DFT results

ωB97X-D3(BJ) predicts that an intermediate of the gas-phase protolysis Pt(CH3)2CpCl + HCl → Pt(CH3)CpCl2 + CH4 (singlet, whose only reacting bonds are the old Pt-C and the new H-C) has a distance between the H and C atoms that become bonded in the reaction of 1.16 Å and a MBO(H–C) for the bond formed during the reaction of 0.69.
ωB97X-D3(BJ) predicts that the TS of the protolysis In(CH3)Cl2(g) + HCl(g) → InCl3(g) + CH4(g) (singlet path) has a H-C distance (forming bond) of 1.53 Å and a Mayer bond index for the forming H-C bond of 0.31.